| Formula | Symmetry | System | Theory | Remark | Result |
|---|---|---|---|---|---|
| F6FePt | #163 | - | DFT (PBEsol) | without LO-TO splitting | top zone-centre optical mode 534 cm^-1 |
| SO2Cl2 | Fdd2 | at 4 GPa | HSE06+D3 | - | a-axis length 9.568 Å; length of lattice vector b 13.84 Å; c 5.349 Å; density ρ 2.531 g/cm³; mean nearest-neighbour distance 1.629 Å; min. O–1NN distance 1.406 Å |
| Hg2MgTe4Zn | #156 | - | DFT (LDA) | - | calculated E_gap 0.00 eV |
| chalcopyrite ZnSnP2 | I-42d | +2% biaxial strain in the (001) plane, other dimensions held | DFT (r2SCAN) | - | optical absorption threshold at 10 per micron 2.060 eV; R at 589 nm 38.77 %; refractive index at 589 nm 4.220; extinction coefficient κ (λ = 589 nm) 0.567; refractive index at 193 nm 1.431; extinction coefficient κ (λ = 193 nm) 2.506 |
| Co2CrGe | #225 | -3% (110) biaxial strain | DFT (PBEsol) | - | volume per atom 10.9 Å³ per atom |
| AsBrSe | #186 | - | r²SCAN+D3(BJ) | - | E_f -0.38 eV/atom |
| AsBe2P3Si2 | #42 | P1-ordered, unlike-pair fraction 67% | MN15 | doubtful: it includes the strain energy of another functional's geometry | energy relative to the ordered C2 structure 8.330 meV per atom |
| AuBa2O6Y | #123 | P4/mmm-ordered, unlike-pair fraction 33% | DFT (r2SCAN) | - | density ρ 7.064 g/cm³; mean nearest-neighbour distance 2.248 Å |